At the r2SCAN+rVV10 level, single Nb atom on freestanding 1H-WS2 monolayer with two adjacent S column vacancies (four S atoms missing) (relaxed adsorption geometry) (remark: this method missed its lab check) shows a distance from the sheet's mid-plane of 1.74 Å.
At the ωB97M-V/SMD//B3LYP-D4 level, the intermediate in the aqueous cleavage of the P-O bond of PO(OH)2-OSi(OH)3 (a cluster model of phosphosilicate glass) by F⁻ (3 further explicit waters, etchant at 1 mol/L, associative path; at this point: adduct) shows a P-O Wiberg bond order (bond to the leaving group) of 0.58, an intrinsic atomic orbital charge on the central P of 2.23 e, an intrinsic atomic orbital charge on the leaving O of -1.02 e and a P-F Wiberg bond order (new bond) of 0.42.